crystal  system  method  length of the breaking C-N bond in the transition state [Å]  transition-state imaginary-mode wavenumber with immobile slab atoms, sign dropped [cm⁻¹]  net Bader charge of the adsorbate at the transition state [e]  ZPE correction to the forward barrier [eV]
CH₂CH(CH₂)N* → CH₂CHCH₂* + N* on the Al-terminated NiAl(100) surface  -  rev-vdW-DF2  2.24  191  -2.87  -0.06
reaction Me-amd* → CH3CNCH3* + CH3N* on Co/Si-terminated CoSi2(110)  Me-amd: N,N'-dimethylacetamidinate  rev-vdW-DF2  1.80  307  -1.85  -0.10